DFT results

InSeBr (P3m1); r2SCAN+rVV10; density-of-states mass of the electrons: 0.21 mₑ; electron mass in the lightest direction: 0.18 mₑ; electron mass in the heaviest direction: 0.29 mₑ; electrons' distance to the next band at their edge: 3.66 eV; density-of-states mass of the holes: 4.22 mₑ; hole mass in the lightest direction: 2.28 mₑ
LiBiOI₂ (P4/nmm); r2SCAN meta-GGA; density-of-states mass of the electrons: 0.58 mₑ; electron mass in the lightest direction: 0.21 mₑ; electron mass in the heaviest direction: 44.21 mₑ; electrons' distance to the next band at their edge: 0.97 eV; density-of-states mass of the holes: 5.43 mₑ; hole mass in the lightest direction: 0.74 mₑ
CaZn₄O₅ (I4̄); r2SCAN meta-GGA; density-of-states mass of the electrons: 0.28 mₑ; electron mass in the lightest direction: 0.29 mₑ; electron mass in the heaviest direction: 0.30 mₑ; electrons' distance to the next band at their edge: 4.29 eV; density-of-states mass of the holes: 4.65 mₑ; hole mass in the lightest direction: 2.44 mₑ
Sr₃PbSe₄ (Pm3̄m); r2SCAN+rVV10; density-of-states mass of the electrons: 0.72 mₑ; electron mass in the lightest direction: 0.20 mₑ; electron mass in the heaviest direction: 0.20 mₑ; electrons' distance to the next band at their edge: 0.00 eV; density-of-states mass of the holes: 0.19 mₑ; hole mass in the lightest direction: 0.20 mₑ
Mn₂ZnAs₂ (Cm); r2SCAN meta-GGA; density-of-states mass of the electrons: 1.96 mₑ; electron mass in the lightest direction: 0.43 mₑ; electron mass in the heaviest direction: 2.57 mₑ; electrons' distance to the next band at their edge: 0.29 eV; density-of-states mass of the holes: 2.63 mₑ; hole mass in the lightest direction: 0.15 mₑ
Sr₂BiTaO₆ (P2₁); r2SCAN meta-GGA; density-of-states mass of the electrons: 1.46 mₑ; electron mass in the lightest direction: 0.92 mₑ; electron mass in the heaviest direction: 2.16 mₑ; electrons' distance to the next band at their edge: 0.38 eV; density-of-states mass of the holes: 6.48 mₑ; hole mass in the lightest direction: 3.76 mₑ
AgAsS (Pnma); r2SCAN+D4; density-of-states mass of the electrons: 0.67 mₑ; electrons' least distance to the next band, among the states near their edge: 0.15 eV; electron mass in the lightest direction: 0.12 mₑ; electron mass in the heaviest direction: 1.10 mₑ; electrons' distance to the next band at their edge: 0.37 eV; density-of-states mass of the holes: 0.41 mₑ
CaSnN₂ (P6₃/mmc); r2SCAN meta-GGA; density-of-states mass of the electrons: 0.21 mₑ; electron mass in the lightest direction: 0.21 mₑ; electron mass in the heaviest direction: 0.22 mₑ; electrons' distance to the next band at their edge: 0.84 eV; density-of-states mass of the holes: 1.50 mₑ; hole mass in the lightest direction: 0.33 mₑ
K₂Pb₂Ge₂O₇ (P3̄); r2SCAN meta-GGA; density-of-states mass of the electrons: 0.965 mₑ; electron mass in the lightest direction: 0.482 mₑ; electron mass in the heaviest direction: 1.065 mₑ; least vertical distance from the electrons' band to the next, near its edge: 2.06 eV; density-of-states mass of the holes: 4.335 mₑ; hole mass in the lightest direction: 1.683 mₑ
Mn2TlAsSe (I4mm); r2SCAN meta-GGA; density-of-states mass of the electrons: 3.54 mₑ; electron mass in the lightest direction: 1.55 mₑ; electron mass in the heaviest direction: 2.15 mₑ; electrons' distance to the next band at their edge: 0.53 eV; density-of-states mass of the holes: 2.25 mₑ; hole mass in the lightest direction: 0.85 mₑ
Sr2CrSbO6 (C2/m); r2SCAN+U; density-of-states mass of the electrons: 0.72 mₑ; electrons' least distance to the next band, among the states near their edge: 0.31 eV; electron mass in the lightest direction: 0.68 mₑ; electron mass in the heaviest direction: 0.76 mₑ; electrons' distance to the next band at their edge: 0.34 eV; density-of-states mass of the holes: 4.41 mₑ
TlGe2IBr4 (I4/mcm); r2SCAN+rVV10; density-of-states mass of the electrons: 0.69 mₑ; electron mass in the lightest direction: 0.16 mₑ; electron mass in the heaviest direction: 36.05 mₑ; electrons' distance to the next band at their edge: 0.96 eV; density-of-states mass of the holes: 3.34 mₑ; hole mass in the lightest direction: 1.10 mₑ
Mg2CdP2 (P-3m1); r2SCAN meta-GGA; density-of-states mass of the electrons: 0.55 mₑ; electron mass in the lightest direction: 0.23 mₑ; electron mass in the heaviest direction: 0.37 mₑ; electrons' distance to the next band at their edge: 3.99 eV; density-of-states mass of the holes: 2.56 mₑ; hole mass in the lightest direction: 0.25 mₑ
TlLaCd₃Se₅ (R3m); r2SCAN+rVV10; density-of-states mass of the electrons: 0.20 mₑ; electron mass in the lightest direction: 0.19 mₑ; electron mass in the heaviest direction: 0.25 mₑ; electrons' distance to the next band at their edge: 0.83 eV; density-of-states mass of the holes: 2.18 mₑ; hole mass in the lightest direction: 0.48 mₑ
KCaICl2 (Cmcm); r2SCAN+rVV10; density-of-states mass of the electrons: 1.24 mₑ; electron mass in the lightest direction: 0.53 mₑ; electron mass in the heaviest direction: 2.65 mₑ; electrons' distance to the next band at their edge: 0.20 eV; density-of-states mass of the holes: 3.33 mₑ; hole mass in the lightest direction: 0.37 mₑ
BaZnTe2O7 (Ama2); r2SCAN meta-GGA; density-of-states mass of the electrons: 3.05 mₑ; electron mass in the lightest direction: 0.48 mₑ; electron mass in the heaviest direction: 4.54 mₑ; electrons' distance to the next band at their edge: 0.81 eV; density-of-states mass of the holes: 3.67 mₑ; hole mass in the lightest direction: 0.66 mₑ